Simulation summary

Task: estimate the HSE06 (partly with r²SCAN force constants) + T-matrix result for a Hf_Si center in 4H-SiC (4H structure, k site of the Si sublattice, charge-neutral defect) (remark: not checked against measurements; from a small supercell, whose images affect the defect strongly).
Answer: frequency of the lowest phonon-scattering resonance, sharp or broad, determined from scattering phase shifts 3.2 THz